crystal	system	functional	remark	result
clean Ru(0001)	reaction HfCp(OMe)3 → C8H13HfO3* + H* (by C-H scission; HfCp(OMe)3 = (cyclopentadienyl)trimethoxohafnium) at a full inhibitor layer of acetylacetone (enol) (bound by Hacac → C5H7O2* + ½ H2; 2.5 per nm²), 1.57 nm² surface unit cell	optB88-vdW//r2SCAN+rVV10	not checked against measurements; the inhibitors move aside, over an unknown barrier	transition-state energy relative to the separated reactants 0.27 eV; ΔE‡ (from the adsorbed state) 1.31 eV; change in transition-state energy due to the inhibitor (inhibited − uninhibited, most favorable site on each) 2.09 eV; ΔE_rxn (separated reactants → adsorbed products) -0.08 eV
methyl-terminated OSG (SiCOH) with Me/Si = 1.0 (Si22C22O33H66 cell)	reaction Si-O + HF → Si-F + H-O of one molecule with one Si-O bond, scission of a representative 1.63 Å bond, with 3 O and 1 C around the attacked silicon and 2 Si subtending 148° at the leaving oxygen	rev-vdW-DF2 on r2SCAN+rVV10 geometries	barely checked against measurements; the glass is a bond-switching model; probably about 0.2 eV too low, to judge by coupled cluster on molecules; a higher saddle may lie on the way	energy of the activated complex relative to the free gas and the bare glass 0.85 eV; ETS − E(lowest state of the molecule beside the bond) 1.18 eV
amorphous TiO2 with 4.1 OH per 100 Å² of surface	reaction O-H* + Ru(tmm)(CO)3 → O-Ru(CO)3(tmm·H)* (Ru(tmm)(CO)3 = tricarbonyl(trimethylenemethane)ruthenium) at a full inhibitor layer of pyridine (bound by pyridine + H* → C5H6N*; 1.4 per nm²), less one molecule per cell,, 1.46 nm² surface unit cell	optB88-vdW//r2SCAN+rVV10	not checked against measurements; one patch of a glass that a learned potential made	transition-state energy relative to the separated reactants 0.02 eV; ΔE‡ (from the adsorbed state) 0.84 eV; change in transition-state energy due to the inhibitor (inhibited − uninhibited, most favorable site on each) -0.07 eV; ΔE_rxn (separated reactants → adsorbed products) -1.13 eV
clean Cu(111)	reaction Hf(NO3)4 → HfN4O12* (with its ring open) at a full inhibitor layer of butanethiol (bound by BuSH → C4H9S* + ½ H2; 6.1 per nm²), 1.48 nm² surface unit cell	r2SCAN+rVV10	not checked against measurements; a higher saddle may lie on the way; a surface atom is drawn up, over an unknown barrier; an unconfirmed saddle	transition-state energy relative to the separated reactants 2.14 eV; ΔE‡ (from the adsorbed state) 2.80 eV
amorphous SiO2 with 4.1 OH per nm²	reaction [C2H3O2]* + HfCl4 → Cl* + [C2H3O2]HfCl3 at a full inhibitor layer of acetic acid (bound by AcOH + OH* → C2H3O2* + H2O; 3.4 per nm²), less one molecule per cell,, 1.45 nm² cell	optB88-vdW//r2SCAN+rVV10	not checked against measurements; one patch of a glass that a learned potential made; the slab has a lower form	transition-state energy relative to the separated reactants 0.12 eV; ΔE‡ (from the adsorbed state) 1.37 eV; ΔE_rxn (separated reactants → adsorbed products) -0.90 eV; overall energy change of reaction from isolated reactants to isolated products 0.20 eV
pristine C54-TiSi2(001)	reaction Hf(NMe2)4 → Hf(NMe2)3* + NMe2* (Hf(NMe2)4 = tetrakis(dimethylamido)hafnium) at a full inhibitor layer of trimethoxy(propyl)silane (bound by Si(nPr)(OMe)3 → SiC5H13O2* + CH3O*; 1.3 per nm²), less one molecule per cell,, 1.57 nm² surface unit cell	r2SCAN+rVV10	not checked against measurements; the slab has a lower form	transition-state energy relative to the separated reactants -2.76 eV; ΔE‡ (from the adsorbed state) 0.70 eV; change in transition-state energy due to the inhibitor (inhibited − uninhibited, most favorable site on each) 0.05 eV; ΔE_rxn (separated reactants → adsorbed products) -3.14 eV
clean W(110)	reaction Hf(NMe2)4 → Hf(NMe2)3* + NMe2* (Hf(NMe2)4 = tetrakis(dimethylamido)hafnium) at a full inhibitor layer of isopropanol (bound by iPrOH → C3H7O* + ½ H2; 4.0 per nm²), 1.48 nm² surface unit cell	r2SCAN+rVV10	not checked against measurements; from a constrained structure, not a true saddle	transition-state energy relative to the separated reactants 1.63 eV; ΔE‡ (from the adsorbed state) 2.37 eV; change in transition-state energy due to the inhibitor (inhibited − uninhibited, most favorable site on each) 5.21 eV
F-doped silicon oxide (SiOF) with 7 at.% F (amorphous Si36F8O68 model)	reaction Si-F + HCl → Si-Cl + HF of one molecule with one Si-F bond, one site selected as typical, initial bond length 1.57 Å, attacked Si linked to 1 F and 3 O, leaving-group F to 1 Si	rev-vdW-DF2 on r2SCAN+rVV10 geometries	barely checked against measurements; the glass is a bond-switching model; probably about 0.2 eV too low, to judge by coupled cluster on molecules	energy of the activated complex relative to the free gas and the bare glass 1.50 eV; ETS − E(lowest state of the molecule beside the bond) 1.87 eV
hydrogenated a-SiCN containing 39 atom % H (Si36N22C28H54 supercell)	reaction Si-CH3 + HCl → Si-Cl + CH4 of one molecule with one Si-CH3 bond, at one 1.87 Å bond picked for a low transition state and for a low product, with the attacked Si bonded to 2 N and 2 C, and the leaving C to 3 H and 1 Si at angles of 110°, 111° and 113° to the bond	PBE0-D3(BJ) on r2SCAN+rVV10 geometries	barely checked against measurements; the glass is a bond-switching model; probably about 0.2 eV too low, to judge by coupled cluster on molecules; the highest of 2 saddles	energy of the activated complex relative to the free gas and the bare glass 0.82 eV; ETS − E(lowest state of the molecule beside the bond) 0.78 eV
amorphous Al2O3 with 7.2 OH per nm²	reaction MoCl5 → MoCl4* + Cl* at a full inhibitor layer of ethanol (bound by EtOH + OH* → C2H5O* + H2O; 5.4 per nm²), less one molecule per cell,, 1.11 nm² cell	optB88-vdW//r2SCAN+rVV10	not checked against measurements; from a constrained structure, not a true saddle; one patch of a glass that a learned potential made; the slab has a lower form; the true top may be higher	transition-state energy relative to the separated reactants 0.99 eV; ΔE‡ (from the adsorbed state) 2.08 eV; change in transition-state energy due to the inhibitor (inhibited − uninhibited, most favorable site on each) 2.57 eV
clean TiC (100) facet	reaction MoF6 → MoF4* + F* + F* (in which further bonds part too), 1.21 nm² surface unit cell	optB88-vdW//r2SCAN+rVV10	r2SCAN+rVV10 missed its lab check on barriers; a lower path may exist; other bonds change too; the saddle covers only part of the step; the saddle may be that of another motion	transition-state energy relative to the separated reactants -3.26 eV; greatest barrier out of a local minimum on the reaction path 0.01 eV
a-Si3N4 surface bearing 4.3 NH2 groups and 4.3 NH groups per nm²	reaction [C5HF6O2]* + Mo(CO)6 → [C5HF6O2]Mo(CO)5* + CO at a full inhibitor layer of hexafluoroacetylacetone (enol) (bound by Hhfac + NH2* → C5HO2F6* + NH3; 1.7 per nm²), 1.16 nm² surface unit cell	rev-vdW-DF2//r2SCAN+rVV10	not checked against measurements; its edge-sharing tetrahedra may be unusually reactive; one patch of a glass that a learned potential made; the slab has a lower form	transition-state energy relative to the separated reactants 1.33 eV; ΔE‡ (from the adsorbed state) 1.69 eV; ΔE_rxn (separated reactants → adsorbed products) 0.82 eV; overall energy change of reaction from isolated reactants to isolated products 0.95 eV
clean Mo(110)	reaction MoO2Cl2 → MoO2Cl* + Cl* at a full inhibitor layer of butanal (bound by butanal → C4H7O* + ½ H2; 5.9 per nm²), 1.54 nm² surface unit cell	optB88-vdW//r2SCAN+rVV10	not checked against measurements; from a constrained structure, not a true saddle; the inhibitors move aside, over an unknown barrier	transition-state energy relative to the separated reactants 1.09 eV
amorphous MoO3 with 4.1 × 10¹⁴ OH/cm² (model of Mo native oxide)	reaction O-H* + HfCl4 → O-HfCl3* + HCl at a full inhibitor layer of 3-hexyne (bound by hexyne + H* → C6H11*; 2.7 per nm²), less one molecule per cell,, 1.46 nm² surface unit cell	rev-vdW-DF2//r2SCAN+rVV10	not checked against measurements; a surface atom is drawn up, over an unknown barrier; from a constrained structure, not a true saddle; one patch of a glass that a learned potential made; the products lie above the transition state	transition-state energy relative to the separated reactants -0.63 eV; change in transition-state energy due to the inhibitor (inhibited − uninhibited, most favorable site on each) -0.14 eV
amorphous HfO2 with 6.7 OH per 100 Å² of surface	reaction O-H* + HfCp(NMe2)3 → O-Hf(C5H5)(NMe2)2* + HNMe2 (HfCp(NMe2)3 = (cyclopentadienyl)tris(dimethylamido)hafnium) at a full inhibitor layer of benzenethiol (bound by PhSH + OH* → C6H5S* + H2O; 4.2 per nm²), 1.19 nm² surface unit cell	optB88-vdW//r2SCAN+rVV10	not checked against measurements; a higher saddle may lie on the way; a surface atom is drawn up, over an unknown barrier; an unconfirmed saddle; one patch of a glass that a learned potential made	transition-state energy relative to the separated reactants 2.20 eV; ΔE‡ (from the adsorbed state) 3.26 eV; change in transition-state energy due to the inhibitor (inhibited − uninhibited, most favorable site on each) 3.94 eV
clean TiN (100) facet	reaction Ru(PhEt)(Et-chd) → Ru(PhEt)* + Et-chd* (Ru(PhEt)(Et-chd) = (1-ethyl-1,4-cyclohexadiene)(ethylbenzene)ruthenium) at a full inhibitor layer of butanethiol (bound by BuSH → C4H9S* + ½ H2; 5.6 per nm²), 1.78 nm² surface unit cell	rev-vdW-DF2//r2SCAN+rVV10	not checked against measurements; from a constrained structure, not a true saddle; its electronic state is in doubt; the inhibitors move aside, over an unknown barrier; the reference layer relaxed to a lower form	transition-state energy relative to the separated reactants 8.41 eV; ΔE‡ (from the adsorbed state) 8.89 eV; change in transition-state energy due to the inhibitor (inhibited − uninhibited, most favorable site on each) 8.02 eV